Calculated properties

1. trigonal SnSb2O6 (P-31m): r2SCAN ωLO,max 664 cm⁻¹
2. MgAlBO4 (Pnma): r2SCAN ωLO,max 1223 cm⁻¹
3. BaFe(AsO4)2 (C2/m): r2SCAN+U and HSE06 ωLO,max 902 cm⁻¹
4. hexagonal lithium strontium phosphate (LiSrPO4) (P61): r2SCAN ωLO,max 1115 cm⁻¹
5. K3GeO3(NH2) (P-1): r2SCAN ωLO,max 3365 cm⁻¹
6. orthorhombic Mg2FeO2(BO3) (Pbam): r2SCAN+U and HSE06 ωLO,max 1375 cm⁻¹
7. orthorhombic Y2HfS5 (Pnma): r2SCAN ωLO,max 367 cm⁻¹
8. monoclinic RhSbP (P21/c): r2SCAN ωLO,max 405 cm⁻¹
9. AgCrP2S6 (P2/c): r2SCAN+rVV10 and PBEsol+U ωLO,max 658 cm⁻¹
10. monoclinic BaBi2Mo4O16 (C2/c): r2SCAN ωLO,max 975 cm⁻¹
11. Cd3O2S (Cc): r2SCAN ωLO,max 457 cm⁻¹
12. AgMgInF6 (P42nm): r2SCAN ωLO,max 549 cm⁻¹
13. orthorhombic La3BiO7 (Cmcm): r2SCAN ωLO,max 658 cm⁻¹
14. triclinic Ba2Ni7F18 (P-1): r2SCAN+U and HSE06 ωLO,max 550 cm⁻¹
15. orthorhombic magnesium metavanadate (MgV2O6) (Amm2): r2SCAN ωLO,max 1106 cm⁻¹
16. tetragonal BaGaAlSe4 (P4/nbm): r2SCAN and r2SCAN+rVV10 ωLO,max 411 cm⁻¹